DFT results

LAK on r2SCAN geometries run on amorphous ternary oxide containing gallium and zinc in a mole ratio of 2 to 1, O atom (bonded to 1 Ga and 2 Zn; 3.22 Å from the defect) at an O vacancy (charge +2; the missing O was bonded to 2 Ga and 1 Zn; nearest metals Zn at 2.2 Å, Ga at 2.7 Å, Ga at 3.3 Å, Ga at 3.5 Å and Zn at 3.5 Å) (remark: such values missed their lab check; a learned potential made the glass) finished: ¹⁷O QCC (C_Q) = 5.36 MHz
HSE06 on r2SCAN geometries run on amorphous multicomponent oxide with In, Ga and Zn cations in a mole ratio of 10:1:1, O atom (bonded to 4 In; 2.70 Å from the defect) at interstitial H (charge -1; as H on metal; nearest metals In at 1.8 Å, In at 2.6 Å, In at 2.9 Å, In at 3.0 Å and In at 3.1 Å) (remark: such values missed their lab check; a learned potential made the glass; the structure isn't a minimum in HSE06; usually not the lowest form at this charge) finished: ¹⁷O QCC (C_Q) = 1.20 MHz
LAK on r2SCAN geometries run on amorphous multicomponent oxide with In, Ga and Zn cations in a mole ratio of 2:1:3, O atom (bonded to 3 In at 2.05 to 2.10 Å), sample 7, generated by quenching, no defect introduced (remark: such values missed their lab check; a learned potential made the glass) finished: ¹⁷O QCC (C_Q) = 5.13 MHz
DFT-r2SCAN run on amorphous multicomponent oxide with In, Ga and Zn cations in a mole ratio of 1:1:4, O atom (bonded to 1 In, 1 Ga and 2 Zn; 2.81 Å from the defect) at an O vacancy holding one H (charge +1; as H on metal; the missing O was bonded to 1 Ga and 2 Zn; nearest metals Ga at 1.8 Å, Zn at 2.1 Å, Zn at 2.8 Å, Zn at 3.2 Å and Zn at 3.3 Å) (remark: such values missed their lab check; a learned potential made the glass) finished: ¹⁷O QCC (C_Q) = 3.07 MHz, EFG asymmetry parameter η = 0.70
DFT-r2SCAN run on amorphous ternary oxide containing indium and zinc in a mole ratio of 2 to 1, O atom (of a hydroxyl; neighbours In at 2.13 Å (which has 5 O), Zn at 2.25 Å (4 O), In at 2.28 Å (6 O); H at 1.018 Å; 1.02 Å from the defect) at interstitial H (charge +1; as a hydroxyl; nearest metals In at 2.5 Å, In at 2.6 Å, Zn at 2.7 Å, In at 2.8 Å and Zn at 2.9 Å) (remark: such values missed their lab check; a learned potential made the glass; the sign means little, as η is near 1) finished: ¹⁷O QCC (C_Q) = 3.45 MHz, EFG asymmetry parameter η = 0.80
DFT-r2SCAN run on amorphous InGaZnO4, O atom (bonded to 3 In; 2.67 Å from the defect) at an O vacancy with one H 2.3 Å away (charge +1; as H on metal; the missing O was bonded to 1 In, 1 Ga and 2 Zn; the metals nearest to the vacant site are Ga at 2.0 Å, Zn at 2.2 Å, Zn at 2.4 Å, In at 3.0 Å and Ga at 3.1 Å) (remark: such values missed their lab check; a learned potential made the glass) finished: ¹⁷O QCC (C_Q) = 4.87 MHz, EFG asymmetry parameter η = 0.53
HSE06 on r2SCAN geometries run on amorphous ternary oxide containing indium and gallium in a mole ratio of 1 to 1, O atom (bonded to 3 In and 1 Ga; to 2 In and 1 Ga without the defect; 3.14 Å from the defect) at an O vacancy holding two H (charge 0; as two H on metals; the missing O was bonded to 2 In and 2 Ga; nearest metals Ga at 2.2 Å, Ga at 2.2 Å, In at 2.3 Å, In at 2.8 Å and In at 3.4 Å) (remark: such values missed their lab check; a learned potential made the glass; the sign means little, as η is near 1) finished: ¹⁷O QCC (C_Q) = 1.00 MHz
DFT-r2SCAN run on amorphous ternary oxide containing indium and gallium in a mole ratio of 2 to 1, O atom (bonded to 2 In and 1 Ga; 3.20 Å from the defect) at interstitial H (charge -1; as H on metal; nearest metals In at 1.9 Å, In at 2.0 Å, In at 2.3 Å, Ga at 3.2 Å and In at 3.3 Å) (remark: such values missed their lab check; a learned potential made the glass; usually not the lowest form at this charge) finished: ¹⁷O QCC (C_Q) = 5.65 MHz, EFG asymmetry parameter η = 0.32